Simulation summary

r²SCAN+rVV10//rev-vdW-DF2 predicts that HCOOH* → COOH* + H* on Mo(321) already carrying 7.2 × 10¹⁴ Cl adatoms/cm² (1.11 nm² cell) (remark: the same calculation in rev-vdW-DF2 missed its lab check on clean surfaces' barriers; the barrier may be too high, as the path starts above the reactants' lowest state) has a reverse activation barrier from the separately adsorbed products of 1.24 eV and an energy of the transition state less that on the clean surface, both relative to the gas of 1.05 eV.